Calculated properties

CO adsorbed on Rh(111) precovered with 9.9 AlCl per nm² (1.01 nm² cell) was studied in rev-vdW-DF2 (remark: the layer rearranges into a higher form than its reference, and a lower one may exist; an adsorbed state may be short-lived), where its net Bader charge on the adsorbate equals -0.49 e, its work function change on adsorption equals 0.09 eV and its highest harmonic wavenumber of the adsorbate equals 1607 cm-1. H2O/m-HfO2(001) (clean surface) (molecularly adsorbed at 0.95 per nm²) was studied in r2SCAN+rVV10 (remark: the surface is metastable, as it has a lower form; at best metastable, as a reacted form is lower in r2SCAN+rVV10), where its net Bader charge on the adsorbate equals 0.02 e and its vacuum level shift on adsorption equals -0.51 eV. Within rev-vdW-DF2, CH3CHNHCH3/NiSi(111) with mixed Ni/Si termination is found to have a net Bader charge on the adsorbate of -0.63 e, a work function change on adsorption (one adsorbate per 1.16 nm²) of -1.02 eV and a highest harmonic wavenumber of the adsorbate of 3228 cm-1. Within rev-vdW-DF2, the Ru(CH3C(CH2)CHC(CH2)CH2) surface species on the (10-15) facet of Ru is found to have a net Bader charge on the adsorbate of -0.30 e, a work function change on adsorption (one adsorbate per 1.35 nm²) of -0.60 eV and a highest harmonic wavenumber of the adsorbate of 3136 cm-1. Within r2SCAN+rVV10, MeSH adsorbed on Si(100)-(2×1), with one H on each dimer atom (coverage 0.85 per nm², intact) is found to have a net Bader charge on the adsorbate of 0.00 e and a vacuum level shift on adsorption of -0.25 eV. Within rev-vdW-DF2, MoO(N(CH3)2) on Mo(110) is found to have a net Bader charge on the adsorbate of -1.11 e, a work function change on adsorption (one adsorbate per 1.12 nm²) of -0.78 eV and a highest harmonic wavenumber of the adsorbate of 2996 cm-1. Fe(CO)5 adsorbate on a hydroxylated α-Al2O3(0001) surface with a bridging OH coverage of 15.3 per nm² (molecularly adsorbed at 0.73 per nm²) was studied in r2SCAN+rVV10, where its net Bader charge on the adsorbate equals 0.00 e and its vacuum level shift on adsorption equals 0.19 eV. Within rev-vdW-DF2, Ir(211) with adsorbed cyclo-CCCH2CH2CH(O)CCHCH2 is found to have a net Bader charge on the adsorbate of -0.90 e, a work function change on adsorption (one adsorbate per 1.09 nm²) of -0.70 eV and a highest harmonic wavenumber of the adsorbate of 2958 cm-1. Within r2SCAN+rVV10, HF adsorbed on α-cristobalite SiO2(101) with 4.9 NH2 per nm² (coverage 0.61 per nm², intact) (remark: the surface is metastable, as it has a lower form) is found to have a net Bader charge on the adsorbate of -0.11 e and a vacuum level shift on adsorption of 0.36 eV. Within rev-vdW-DF2, Rh(C2H4)Cl2/RhAl(110) with mixed Al/Rh termination (remark: some starts fell apart, so it may be short-lived) is found to have a net Bader charge on the adsorbate of -1.24 e, a work function change on adsorption (one adsorbate per 1.01 nm²) of -0.40 eV and a highest harmonic wavenumber of the adsorbate of 3126 cm-1. CH3N(CH3)CH2CHN(CH3)CH3 adspecies on the Si termination of NiSi2(111) was studied in rev-vdW-DF2, where its net Bader charge on the adsorbate equals -0.53 e, its work function change on adsorption (one adsorbate per 1.15 nm²) equals -1.20 eV and its highest harmonic wavenumber of the adsorbate equals 3040 cm-1. Within rev-vdW-DF2, AlH(CH3CH(CH3)O) adsorbed on Al-terminated γ-TiAl(110) is found to have a net Bader charge on the adsorbate of -0.56 e, a work function change on adsorption (one adsorbate per 1.37 nm²) of -0.30 eV and a highest harmonic wavenumber of the adsorbate of 3018 cm-1. CH adsorbed on W(110) was studied in rev-vdW-DF2, where its net Bader charge on the adsorbate equals -1.02 e, its work function change on adsorption (one adsorbate per 1.14 nm²) equals -0.11 eV and its highest harmonic wavenumber of the adsorbate equals 2971 cm-1. Within rev-vdW-DF2, NH adsorbed on Si-terminated ZrSi2(021) (axes c < a < b) is found to have a net Bader charge on the adsorbate of -1.33 e, a work function change on adsorption (one adsorbate per 0.92 nm²) of -0.30 eV and a highest harmonic wavenumber of the adsorbate of 3415 cm-1. Within rev-vdW-DF2, the hydrogen adatom on the Si-terminated (111) facet of C54-type TiSi2 already carrying 15.4 adsorbed Si atoms per nm² (A = 1.82 nm²) (remark: the surface itself rearranges; the layer rearranges into a lower form than its reference; the layer is metastable) is found to have a net Bader charge on the adsorbate of -0.62 e, a work function change on adsorption of -0.03 eV and a highest harmonic wavenumber of the adsorbate of 2035 cm-1. H2O adsorbed on hydroxylated wurtzite ZnO(10-10), with 3.0 terminal OH, 3.0 bridging OH and 3.0 H2O per nm² (coverage 0.75 per nm², intact) was studied in r2SCAN+rVV10, where its net Bader charge on the adsorbate equals 0.00 e and its vacuum level shift on adsorption equals 0.12 eV. SiCl2CH3 adsorbed on Co(0001) was studied in rev-vdW-DF2, where its net Bader charge on the adsorbate equals -0.14 e, its work function change on adsorption (one adsorbate per 0.85 nm²) equals -0.48 eV and its highest harmonic wavenumber of the adsorbate equals 3033 cm-1. CH2CNCH adspecies on the Al termination of RuAl(100) was studied in rev-vdW-DF2, where its net Bader charge on the adsorbate equals -1.74 e, its work function change on adsorption (one adsorbate per 1.07 nm²) equals 0.45 eV and its highest harmonic wavenumber of the adsorbate equals 2993 cm-1. Within r2SCAN+rVV10, CF4 adsorbed on bare rutile-phase TiO2(110) (molecularly adsorbed at 0.87 per nm²) is found to have a net Bader charge on the adsorbate of -0.01 e and a vacuum level shift on adsorption of -0.31 eV. Ta(CH3C(CH2)CH3)I4* on Al-terminated Al3Ta(110) was studied in rev-vdW-DF2, where its net Bader charge on the adsorbate equals -2.51 e, its work function change on adsorption (one adsorbate per 1.4 nm²) equals 1.05 eV and its highest harmonic wavenumber of the adsorbate equals 3003 cm-1. C2_ads on copper (111) was studied in rev-vdW-DF2, where its net Bader charge on the adsorbate equals -0.94 e, its work function change on adsorption (one adsorbate per 0.9 nm²) equals 0.27 eV and its highest harmonic wavenumber of the adsorbate equals 1621 cm-1. CH3C(CH)(CH3)N adsorbed on Si-terminated hexagonal MoSi2(10-11) was studied in rev-vdW-DF2, where its net Bader charge on the adsorbate equals -2.61 e, its work function change on adsorption (one adsorbate per 1.07 nm²) equals -0.58 eV and its highest harmonic wavenumber of the adsorbate equals 3017 cm-1. Within rev-vdW-DF2, Ni(iPr-amd) adsorbed on Al/Ni-terminated NiAl(110) (iPr-amd: N,N'-diisopropylacetamidinate) is found to have a net Bader charge on the adsorbate of -0.95 e, a work function change on adsorption (one adsorbate per 1.64 nm²) of -0.95 eV and a highest harmonic wavenumber of the adsorbate of 3156 cm-1. Within r2SCAN+rVV10, HCl adsorbate on hydroxylated monoclinic ZrO2(-111) with surface densities of 2.3 nm⁻² terminal OH, 2.3 nm⁻² bridging OH and 2.3 nm⁻² H2O (molecularly adsorbed at 0.75 per nm²) (remark: at best metastable, as a reacted form is lower in r2SCAN+rVV10) is found to have a net Bader charge on the adsorbate of -0.04 e and a vacuum level shift on adsorption of 0.16 eV. H2O2 on clean InP(110) (molecularly adsorbed at 0.68 per nm²) was studied in r2SCAN+rVV10 (remark: at best metastable, as a reacted form is lower in r2SCAN+rVV10), where its net Bader charge on the adsorbate equals -0.07 e and its vacuum level shift on adsorption equals 0.14 eV.